Calculated properties

VMnAg<sub>5</sub> (Cm), sheared by +2.25% between the [010] and [001] axes; PBE (remark: not the ground state); net moment 0.97 μB/atom
Y2PtZn (P4/mmm), -0.5% biaxial strain in the (001) plane; SevenNet-l3i5 (machine-learned potential); energy relative to the unstrained cell 0.325 meV/atom; mean in-plane stress, positive in tension -0.465 GPa
wurtzite AlN (P63mc); PBEsol; static permittivity 8.6; vs experimental value: static permittivity = 8.5 (hexagonal)
WAsBr, two-dimensional crystal, biaxial strain ε<sub>∥</sub> = +0.5%; PET-OMAD-S (machine-learned potential); energy relative to the unstrained cell 0.497 meV/atom; mean in-plane stress, positive in tension 0.517 N/m